Within DFT (PBEsol), a 2D form of ordered MoS0.5Se1.5 (+1.6% uniaxial strain along a shortest lattice vector) is found to have a unit-cell edge length a of 3.288 Å, a unit cell dimension b of 5.580 Å, a mean nearest-neighbour (NN) spacing of 2.452 Å, a thickness between the outermost atoms of 3.367 Å, a distance from molybdenum to the closest atom in its first coordination shell of 2.384 Å and a longest Mo–X distance (X = first-shell neighbor) of 2.527 Å.
Hg2Zn2S3Se (P3m1, no. 156) was studied in DFT-LDA, where its bulk elastic modulus equals 69 GPa.
Cd3Zn3C2Te2 (Cmm2) (+3.6% biaxial strain in the (001) plane) was studied in DFT (PBE), where its longest Te–X distance (X = first-shell neighbor) equals 2.927 Å and its ε⊥ (normal to the (001) plane) equals -3.310 %.
Within DFT (PBE), a 2D form of GdYBr6 is found to have an E_vac − E_CBM of 5.21 eV.